First-principles data

With r²SCAN+U, we obtain for Mg3NiO4 (space group #65) a volume per atom of 9.2 Å^3/atom.
Calculations on RbCo2MnBr8 (space group #148) with r²SCAN+U+rVV10 yield a calculated band gap of the insulating spin channel of 3.81 eV.
With r2SCAN, we obtain for Ca2PdAg (space group P21/m) a hyperbolic bandwidth of 0.00 eV and an average imaginary part of the interband relative permittivity (800–2500 nm) of 20.
Calculations on SrRh2Sb2 (space group #139) with r2SCAN yield an average Sr Bader charge of 1.43 e, an average Rh Bader charge of -0.62 e and an average Sb Bader charge of -0.10 e.